Simulation summary

scandium titanium gallium carbide (Sc2TiGaC) [#123]
functional: DFT-PBEsol
mean density of states in a window of roughly ±0.2 eV centred on EF: 0.470 states/eV per atom
G_Hill: 98.93 GPa
aggregate Young's modulus Y (VRH): 234.3 GPa
elastic constant C11: 278.4 GPa
elastic constant C12: 30.53 GPa
elastic constant C13: 47.31 GPa

lithium barium arsenide (LiBaAs) [#194]
functional: PET-MAD-S 1.6 (machine-learned potential)
remark: without LO-TO splitting
ω_max(Γ): 343 cm-1

In2B2P3Sb [#160]
functional: BLYP
mean atomic volume: 22.1 A^3/atom

Al, applied [001]–[110] shear of +2.25%
functional: DFT-PBEsol
calculated Eg: 0.00 eV
experiment: unstrained Al (Fm-3m): band gap = 0 eV (a metal, no gap)